Computed values

We ran PET-OMat-S (machine-learned potential) on SrMnInP in No. 129 and found that its lowest optical phonon at the zone centre (negative if imaginary) is -27.68 cm⁻¹.
We ran PET-OMAD-S (machine-learned potential) on GaAl4N2P3 in No. 119 and found that its lowest optical phonon at the zone centre (negative if imaginary) is 86.06 cm⁻¹.